Computed values

We ran RPBE on WC (tungsten carbide) (P6̄m2, no. 187) (WC structure, under uniaxial compressive stress along [21̄1̄0]) and found that its compressive true stress σ_true at 0.8% compressive strain is 4.88 GPa, its compressive true stress σ_true at 2% compressive strain is 12.8 GPa, its compressive true stress σ_true at 4% compressive strain is 27.7 GPa, its compressive true stress σ_true at 6% compressive strain is 44.7 GPa, its compressive true stress σ_true at 8% compressive strain is 64.5 GPa and its compressive true stress σ_true at 10% compressive strain is 87.3 GPa.
We ran RPBE on Ga₂O₃ (gallium oxide) (C2/m, no. 12) (monoclinic β-Ga₂O₃ type, a > c > b, β = 104°, under uniaxial compressive stress along [001]) (remark: past the first instability in r2SCAN) and found that its compressive true stress σ_true at 23% compressive strain is 70.9 GPa and its compressive true stress σ_true at 24% compressive strain is 74.2 GPa.